Simulation summary

## As substituting for Si at the Σ3 (112)[1-10] symmetric tilt grain boundary in diamond-cubic Si, charge +1, one solute atom per 1.45 nm²
DFT (PBEsol) results
remark: not checked against measurements; no finite-size charge correction
minimum segregation energy over all sites, relative to a substitutional site in bulk Si (negative if bound): -0.16 eV